First-principles data

[r2SCAN meta-GGA] ZnGa2SnP4 in I-4: energy of formation = -0.40 eV/atom
[r2SCAN meta-GGA] Na3Ga3Te2O12 in Ia-3d: energy of formation = -1.75 eV/atom
[r2SCAN+U] Ni10Ge3O16 in R-3m: energy of formation = -1.49 eV/atom
[r2SCAN+rVV10] monoclinic ordered AgAlTe0.5S1.5 in C2, monoclinic: energy of formation = -0.75 eV/atom
[HSEsol] orthorhombic Sb2SiO5 in Cmc2_1, orthorhombic: energy of formation = -1.89 eV/atom
[r2SCAN meta-GGA] monoclinic BaSc4Zr2GeC4 in P2_1/m, monoclinic: energy of formation = -0.73 eV/atom
[r2SCAN+rVV10] Li2PbCdTe4 in Pmn21: energy of formation = -0.56 eV/atom
[r2SCAN meta-GGA] Zr36Cd18N19 in Amm2: energy of formation = -1.10 eV/atom